{"formula": "clean Cu(111) surface", "case": "(1,3-cyclohexadiene)(methylcyclopentadienyl)iridium adsorbed on a full inhibitor layer of aniline (bound by aniline → C6H6N* + ½ H2; 5.4 per nm²), less one molecule per cell,, 10 Pa gas pressure, 1.48 nm² cell", "xc": "transition-state theory on optB88-vdW//r²SCAN+rVV10", "remark": "not checked against measurements; with estimated vibrations", "log10 of the equilibrium fractional coverage by the intact molecule, ignoring reactions (250 °C)": -7.6}